DFT results

At the RPBE on rescaled r²SCAN geometries level, cleavage along a (001) plane doped with Ti at Mo sites in tetragonal MoSi2 (space group I4/mmm, No. 139) (C11b structure, 2.44 Ti per nm² or 1 per 4 primitive cells of the plane, charge-neutral cell, cleaved between atomic planes 1.33 Å apart, Si-terminated on both sides) (remark: not checked against measurements) shows a W_sep(with Ti) − W_sep(pure) per Ti atom for rigid cleavage of -0.44 eV, a rigid-block cohesive strength estimated at the separation of maximum traction in r2SCAN of 30.8 GPa and a relative change in maximum cleavage stress with respect to the pristine crystal, estimated at the separation where the r²SCAN traction peaks of -4.4 %.